Simulation summary

When Ca diffusion by exchange with a vacancy in iridium dioxide (space group P4₂/mnm, no. 136) (substitutional on the Ir site, paired with V_Ir) is calculated with RPBE on r²SCAN geometries (remark: not checked against measurements; a structure wasn't relaxed in its final electronic state), the solute-vacancy binding energy (positive if they attract) is 0.05 eV. We ran r²SCAN on Bi diffusion by exchange with a vacancy in dimolybdenum carbide (space group Pbcn, no. 60) (on the Mo site, paired with a V_Mo, axes a < c < b) (remark: not checked against measurements; the host rearranges differently round the pair and the lone vacancy) and found that its solute-vacancy binding energy (positive if they attract) is 2.84 eV. We ran r²SCAN on Ti diffusion by exchange with a vacancy in purple gold (space group Fm3̄m, no. 225) (substitutional on the Al site, paired with V_Al) (remark: not checked against measurements) and found that its solute-vacancy binding energy (positive if they attract) is 0.02 eV. We ran PBEsol on r²SCAN geometries on Ga diffusion by exchange with a vacancy in tantalum mononitride (space group P6̄m2, no. 187) (substitutional on the N site, paired with V_N) (remark: not checked against measurements; may not be converged with the cell's size) and found that its solute-vacancy binding energy (positive if they attract) is 0.77 eV.